According to DFT (PBEsol), a neutral Ti antisite on the Al site (Ti_Al) in AlCu2Ti (space group P6_3/mmc) (32-atom supercell, elemental reference states) has an E_form of 1.60 eV. At the PET-MAD-S 1.6 (machine-learned potential) level, IrRuSc2 (space group Fm-3m) shows a cell volume per atom of 16.4 Å³/atom. According to optB88-vdW, CoPt3(11-20) surface (space group R-3m) (8.2-Å-thick slab) has a net magnetization of 0.73 μ_B/atom. At the r2SCAN meta-GGA level, a Fe atom occupying an Al lattice site (Fe_Al) (site 4 of 4) in Al9NbTa2 (space group I4/mmm) (1 out of 36) shows a ΔE_sub of 1.10 eV. At the r2SCAN meta-GGA level, a Sn atom occupying an In lattice site (Sn_In) (site 1 of 3) in In6Pd (space group P4/mmm) (1 out of 24) shows a lattice constant a of 4.504 angstrom, a cell length c of 8.469 angstrom, a mean distance between the dopant and its 12 nearest neighbours of 3.352 angstrom and a lattice volume change on a per-atom basis of 0.050 %. According to HSE12s, a (0001) film of OSc6Sn2 (around 10 Å in thickness, indices relative to the ordered structure's axes, outermost Sc exchanged for Y) has a vacuum work function of 3.40 eV. According to HSE06 hybrid DFT, AlN2Ti3 (space group P6_3/mmc) has a density of states within about 0.4 eV of the Fermi energy of 0.365 states/eV per atom. According to r2SCAN meta-GGA, Ga2NiRh3(11-20) surface (space group P-3m1) (4.2-Å-thick slab) has an average distance from each atom to its closest neighbor of 2.518 angstrom, a z_max − z_min of the slab's atomic positions of 2.308 angstrom and a min. internuclear distance of 2.492 angstrom.